crystal; symmetry; method; result
OsSi2; C2/m; DFT (r2SCAN); "interband ε2 (3 eV) 13; interband ε2 (5 eV) 20"
Ba₂Ca₃Rh₂; #12; DFT (r2SCAN); "interband ε2 (3 eV) 9.1; interband ε2 (5 eV) 2.6"
Ba5La3Se8; R-3m; r2SCAN+rVV10; "interband ε2 (0.5 eV) 3.5; interband ε2 (0.75 eV) 1.2; interband ε2 (1 eV) 0.51; interband ε2 (1.25 eV) 0.60; interband ε2 (1.5 eV) 1.4; interband ε2 (2 eV) 0.88"
ZnIn₂Ga; #123; DFT (r2SCAN); "interband ε2 (3 eV) 3.9; interband ε2 (5 eV) 0.82"
Sr₂AuGa₃Al₄; #115; DFT (r2SCAN); "interband ε2 (3 eV) 21; interband ε2 (5 eV) 5.0"
Nb2Zn3Al; R-3m; DFT (r2SCAN); "interband ε2 (3 eV) 19; interband ε2 (5 eV) 8.4"
Hf₃SiC; #63; DFT (r2SCAN); "interband ε2 (3 eV) 13; interband ε2 (5 eV) 9.4"
ZrTa₂Ga₂; #127; DFT (r2SCAN); "interband ε2 (0.5 eV) 32; interband ε2 (0.75 eV) 26; interband ε2 (1 eV) 23; interband ε2 (1.25 eV) 23; interband ε2 (1.5 eV) 20; interband ε2 (2 eV) 16"